Simulation summary

Formula  Space group  System  Method  Remark  Result
reaction NiCp(NO)* → Ni(Cp)* + NO* on Al/Ni-terminated NiAl(110) precovered with 3.0 (Cp) per nm²  -  cell cross-section 1.64 nm^2  RPBE//rev-vdW-DF2  any barrier to entering the layer is left out  transition-state energy referenced to the vapour-phase reactant 1.29 eV
orthorhombic (Pca2_1) Hf<sub>0.5</sub>Zr<sub>0.5</sub>O<sub>2</sub>(001) ferroelectric capacitor with Mo(110) electrodes at zero bias  -  8 cation planes thick, ordered alloy, bcc Mo strained to fit the film, abrupt single-domain model, polarization counted from cubic fluorite, with W in place of all the outermost cations and 1 O added for each outermost cation at its top interface  PBEsol on r2SCAN+rVV10 geometries  not checked against measurements  change in mean electron barrier of both interfaces on polarization reversal (P<sub>up</sub> − P<sub>down</sub>) -0.33 eV
MgAl<sub>2</sub>O<sub>4</sub> spinel  -  Si<sub>O</sub> center  r2SCAN with HSE06 band edges  the host's gap may be too narrow  (+/0) CTL above the VBM 4.58 eV; (+/0) CTL below the CBM 2.60 eV; (0/-) CTL above the VBM 5.50 eV; (0/-) CTL below the CBM 1.68 eV; (-/2-) CTL above the VBM 6.03 eV; (-/2-) CTL below the CBM 1.15 eV
amorphous In-Ga oxide (In:Ga = 1:2)  -  In atom (bonded to 5 O; 3.20 Å from the defect) at interstitial H (charge +1; as a hydroxyl; nearest metals Ga at 2.4 Å, In at 2.6 Å, Ga at 3.1 Å, Ga at 3.2 Å and In at 3.2 Å)  LAK on r2SCAN geometries  such values missed their lab check, which had only other elements; a learned potential made the glass; includes a lasting rearrangement of the glass  quadrupole coupling constant C_Q of ¹¹⁵In 164 MHz
Zr substituting for one Ti atom at a depth of 1.1 Å in Si/Ti-terminated Ti<sub>5</sub>Si<sub>3</sub>(0001)  -  -  RPBE on rescaled rev-vdW-DF2 geometries  the same calculation in rev-vdW-DF2 missed its lab check on pure metals  Zr_Ti defect formation energy with chemical potentials from solid Zr and solid Ti 0.25 eV; segregation energy ΔE<sub>seg</sub> referenced to a like site 3.8 Å beneath the surface (negative values favour this site) -0.38 eV
rhombohedral BaTiO3  R3m  Ru on Ba's site  HSE06  less sure for a partly filled d or f shell; the host's gap is unsure  (4+/2+) CTL above the VBM 1.63 eV; (4+/2+) CTL below the CBM 2.53 eV; (2+/+) CTL above the VBM 1.92 eV; (2+/+) CTL below the CBM 2.24 eV; (+/0) CTL above the VBM 2.67 eV; (+/0) CTL below the CBM 1.49 eV
a-InGaZnO (In:Ga:Zn = 3:2:1)  -  In atom (bonded to 6 O; 2.66 Å from the defect) at interstitial H (charge -1; as H on metal; nearest metals In at 1.8 Å, In at 1.9 Å, In at 2.7 Å, In at 3.0 Å and Zn at 3.2 Å)  HSE06 on r2SCAN geometries  such values missed their lab check, which had only other elements; a learned potential made the glass; usually not the lowest form at this charge  quadrupole coupling constant C_Q of ¹¹⁵In 374 MHz
Al<sub>7</sub>BN<sub>8</sub>  Cm, No. 8  W<sub>i</sub> center, alloy with an ordered atomic arrangement  HSE06  a lower state may be missing; spin-orbit coupling matters here, and is left out; less sure for a partly filled d or f shell; a charge may not be stable; the host's gap may be too narrow; this method missed its lab check  (0/-) CTL above the VBM 4.38 eV; (0/-) CTL below the CBM 0.67 eV